Within SevenNet-0 (machine-learned potential), W2Si3Ge (Amm2) (remark: without LO-TO splitting) is found to have a top zone-centre optical mode of 334 1/cm. Within MACE-MPA-0 (machine-learned potential), orthorhombic GeMoSi (Cmmm) (remark: without LO-TO splitting) is found to have a top zone-centre optical mode of 371 1/cm. rhombohedral SSb$_{2}$SeTe (R3m) was studied in PET-MAD-S 1.6+D3(BJ) (machine-learned potential) (remark: without LO-TO splitting), where its top zone-centre optical mode equals 251 1/cm. tetragonal AuMnZn$_{2}$ (P4/mmm) was studied in PET-OMat-S (machine-learned potential) (remark: without LO-TO splitting), where its top zone-centre optical mode equals 214 1/cm. monoclinic AlGaInN$_{3}$ (P2$_{1}$) was studied in PET-OMat-S (machine-learned potential) (remark: without LO-TO splitting), where its top zone-centre optical mode equals 678 1/cm. tetragonal Al$_{6}$CuPt$_{2}$ (I4/mmm) was studied in r²SCAN (remark: without LO-TO splitting), where its top zone-centre optical mode equals 315 1/cm. Sn2GeSe6 (P-31m) was studied in PET-OMAD-S+D3(BJ) (machine-learned potential) (remark: without LO-TO splitting), where its top zone-centre optical mode equals 246 1/cm. Within PET-OMat-S (machine-learned potential), CoPtNi (P2/m) (remark: without LO-TO splitting) is found to have a top zone-centre optical mode of 258 1/cm. Within PET-OMat-S (machine-learned potential), trigonal CdSb$_{2}$Sn (P3m1) (remark: without LO-TO splitting) is found to have a top zone-centre optical mode of 173 1/cm. orthorhombic ordered TaAs$_{0.5}$P$_{0.5}$ (Imm2) was studied in MACE-MPA-0 (machine-learned potential) (remark: without LO-TO splitting), where its top zone-centre optical mode equals 340 1/cm. Zr5CN4 (I4/mmm) was studied in SevenNet-l3i5 (machine-learned potential) (remark: without LO-TO splitting), where its top zone-centre optical mode equals 518 1/cm. Within LDA, In2TeSe (R3m) (remark: without LO-TO splitting) is found to have a top zone-centre optical mode of 215 1/cm. Within PET-OMAD-S+D3(BJ) (machine-learned potential), ZrAsBr (P3m1) (remark: without LO-TO splitting) is found to have a top zone-centre optical mode of 269 1/cm. Within PET-OMat-S (machine-learned potential), tetragonal Al$_{2}$CuNi (P4/mmm) (remark: without LO-TO splitting) is found to have a top zone-centre optical mode of 346 1/cm. Within GGA-PBE, orthorhombic ordered HgSe$_{0.4}$Te$_{0.6}$ (Imm2) (remark: without LO-TO splitting) is found to have a top zone-centre optical mode of 156 1/cm. monoclinic PdPt$_{4}$ (C2/m) was studied in PET-MAD-S 1.6 (machine-learned potential) (remark: without LO-TO splitting), where its top zone-centre optical mode equals 183 1/cm. Within MEAM (force field), rhombohedral iron palladium (R-3m) (remark: without LO-TO splitting) is found to have a top zone-centre optical mode of 172 1/cm. tetragonal AgCuZn$_{2}$ (P4/mmm) was studied in GGA-PBE (remark: without LO-TO splitting), where its top zone-centre optical mode equals 176 1/cm. Within GGA-PBE, HfTi2N3 (P-3m1) (remark: without LO-TO splitting) is found to have a top zone-centre optical mode of 550 1/cm. Within GGA-PBE, orthorhombic NiSi$_{2}$Zr (Pmn2$_{1}$) (remark: without LO-TO splitting) is found to have a top zone-centre optical mode of 395 1/cm. Within PET-OMat-S (machine-learned potential), MnSiSb2 (P3m1) (remark: without LO-TO splitting) is found to have a top zone-centre optical mode of 334 1/cm. Within MACE-MPA-0 (machine-learned potential), TaNbN2 (Imm2) (remark: without LO-TO splitting) is found to have a top zone-centre optical mode of 557 1/cm. Within MACE-MPA-0 (machine-learned potential), monoclinic NiRuSi$_{2}$ (P2$_{1}$) (remark: without LO-TO splitting) is found to have a top zone-centre optical mode of 373 1/cm. Within PET-OMat-S (machine-learned potential), BaFe2PAs (I4mm) (remark: without LO-TO splitting) is found to have a top zone-centre optical mode of 398 1/cm. Within GGA-PBEsol, orthorhombic AlAs$_{3}$GaIn (Imm2) (remark: without LO-TO splitting) is found to have a top zone-centre optical mode of 358 1/cm. Within PBE+D3(BJ), rhombohedral MoSeTe (R3m) (remark: without LO-TO splitting) is found to have a top zone-centre optical mode of 320 1/cm. trigonal ordered InP$_{0.5}$Sb$_{0.5}$ (P3m1) was studied in PET-MAD-S 1.6 (machine-learned potential) (remark: without LO-TO splitting), where its top zone-centre optical mode equals 293 1/cm. tetragonal FISr (P4/nmm) was studied in PBE+D3(BJ) (remark: without LO-TO splitting), where its top zone-centre optical mode equals 281 1/cm.